Q: What does RPBE give for a single W adatom at a B step (with a triangular microfacet) of Zr(0001) (remark: the adatom is metastable, as it's lower once it enters or rearranges the surface; the program warned about an electronic state; the slab's magnetism may be an artefact)?
A: The energy at the step's foot relative to the terrace is -1.359 eV.

Task: estimate the RPBE result for the isolated Ni adatom on Rh(111) at an A step (square microfacet).
Answer: energy at the step's foot relative to the terrace -0.833 eV

Task: estimate the r2SCAN+rVV10 result for the isolated Zr adatom on Co(0001) at an A step (square microfacet).
Answer: energy at the step's foot relative to the terrace -0.577 eV

Q: What does RPBE give for a single Ir adatom at a close-packed step of Au(100) (remark: the adatom is metastable, as it's lower once it enters or rearranges the surface; functionals disagree on its spin)?
A: The energy at the step's foot relative to the terrace is -0.160 eV.

Q: What does r2SCAN+rVV10 give for the isolated Bi adatom on Pt(111) at an A step (square microfacet) (remark: the slab's magnetism may be an artefact)?
A: The energy at the step's foot relative to the terrace is -0.761 eV.

Q: What does PBEsol give for a single Zr adatom at a close-packed step of V(110)?
A: The energy at the step's foot relative to the terrace is -1.029 eV.

Task: estimate the r2SCAN+rVV10 result for a single W adatom at a B step (with a triangular microfacet) of Re(0001).
Answer: energy at the step's foot relative to the terrace -0.979 eV

Q: What does RPBE give for a single Mo adatom at a close-packed step of Ag(100) (remark: the adatom is metastable, as it's lower once it enters or rearranges the surface)?
A: The energy at the step's foot relative to the terrace is -0.339 eV.